We ran r2SCAN+rVV10 on the reaction N-H* + HfCl4 → N-HfCl3* + HCl at a full inhibitor layer of dichlorodimethylsilane (bound by SiMe2Cl2 + H* → SiC2H6Cl* + HCl; 2.6 per nm²) on amorphous Si3N4 surface with 4.3 NH2 nm⁻² and 4.3 NH nm⁻² (supercell area of 1.16 nm²) (remark: one patch of a glass that a learned potential made; the slab has a lower form) and found that its reacting Hf–N bond distance at the saddle point is 2.16 Å, its reacting N–H bond distance at the saddle point is 1.43 Å, its reacting Hf–Cl bond distance at the saddle point is 3.41 Å and its reacting H–Cl bond distance at the saddle point is 1.50 Å.